Q: What does r2SCAN give for Pt on Al's site in Ga7AlAs8 (space group F-43m) (an ordered alloy)?
A: The QTAIM charge of the Pt atom with the defect in the 0 charge state is -0.38 e, the QTAIM charge of the Pt atom with the defect in the -1 charge state is -0.40 e and the QTAIM charge of the Pt atom with the defect in the -2 charge state is -0.49 e.

Task: estimate the r2SCAN result for platinum in an interstitial position in GaAl7N8 (space group Cm) (ordered alloy).
Answer: QTAIM charge of the Pt atom with the defect in the -2 charge state -0.72 e

Task: estimate the r2SCAN result for zinc-site platinum in zinc blende ZnSe (space group F-43m).
Answer: QTAIM charge of the Pt atom with the defect in the 0 charge state 0.08 e, QTAIM charge of the Pt atom with the defect in the -1 charge state -0.10 e and QTAIM charge of the Pt atom with the defect in the -2 charge state -0.38 e

Task: estimate the r2SCAN result for interstitial Pt in B4C (space group Cm).
Answer: QTAIM charge of the Pt atom with the defect in the +2 charge state -0.52 e, QTAIM charge of the Pt atom with the defect in the +1 charge state -0.41 e, QTAIM charge of the Pt atom with the defect in the 0 charge state -0.46 e and QTAIM charge of the Pt atom with the defect in the -2 charge state -0.72 e

Task: estimate the r2SCAN+rVV10 result for aluminum-site platinum in GaAlSb2 (space group P-4m2) (ordered alloy) (remark: this charge state isn't settled).
Answer: QTAIM charge of the Pt atom with the defect in the 0 charge state -0.78 e and QTAIM charge of the Pt atom with the defect in the -1 charge state -0.83 e